{"formula": "KAlF4", "sg": "I-4m2", "xc": "DFT-PBEsol", "directionally averaged hole effective mass (harmonic mean) [mₑ]": 3.582}
{"formula": "SiGeO₄", "sg": "F4̄3m", "xc": "DFT (LDA)", "effective mass of electrons [mₑ]": 0.62}